Sr8Zr7RuO24(1-10) surface [P-1]
functional: r2SCAN
surface energy: 1.36 J/m2

ScTi2N2 [Immm]
functional: r2SCAN
bulk modulus: 181 GPa